Simulation summary

La2Ni4PtAs3 (space group P-4m2) by DFT (r2SCAN) -> volumetric mass density 9.06 g/cc